First-principles data

Formula & Space group & System & Functional & Remark & γ$_{surf}$ [J m-2] \\
\hline
Zr3O & P6322 & (11-21) surface & DFT (r2SCAN) & - & 1.77 \\
hexagonal Th$_{2}$NiP$_{2}$ & P6$_{3}$/mmc & (10-14)-oriented surface, no spin & DFT (r2SCAN) & - & 1.47 \\
tetragonal CuPN$_{2}$ & I-42d & (213)-oriented surface & DFT (r2SCAN) & may be polar & 1.61 \\
tetragonal ordered NaCd$_{0.5}$Zn$_{0.5}$Br$_{2}$ & I-42m & (301)-oriented surface & DFT (r2SCAN) & - & 0.06 \\
K3TiMn2As3S & Cm & (11-1) surface & r2SCAN+rVV10 & may be polar & 0.54 \\
orthorhombic TiV$_{2}$O$_{4}$ & Ama2 & (010)-oriented surface & r2SCAN+U & - & 1.12 \\
orthorhombic KFeO$_{2}$ & Pbca & (102)-oriented surface & DFT (r2SCAN) & - & 0.90 \\
orthorhombic Nb$_{4}$As$_{3}$ & Cmcm & (010)-oriented surface & DFT (r2SCAN) & - & 1.35 \\
orthorhombic BaSi$_{2}$ & - & (100)-oriented surface & DFT (r2SCAN) & - & 0.53 \\
rhombohedral Hf$_{3}$TaSb$_{4}$ & R3 & (11-23)-oriented surface & DFT (r2SCAN) & - & 1.17 \\
orthorhombic BaCdAs$_{2}$ & Imm2 & (051)-oriented surface & DFT (r2SCAN) & - & 0.52 \\
hexagonal FrK$_{2}$As & P6$_{3}$cm & (11-20)-oriented surface & DFT (r2SCAN) & perhaps lowered by a distortion & 0.18 \\
tetragonal Mn$_{4}$Pt$_{2}$Cu$_{2}$N & P4/mmm & (111)-oriented surface & DFT (r2SCAN) & - & 1.71 \\
LiCaCuGeSe4 & I-4 & (102) surface & DFT (r2SCAN) & - & 0.41 \\
LiLu(NO3)4 & P1 & (011) surface & DFT (r2SCAN) & - & 0.10 \\
cubic MgNb$_{2}$N$_{4}$ & Fd-3m & (100)-oriented surface & DFT (r2SCAN) & - & 1.32 \\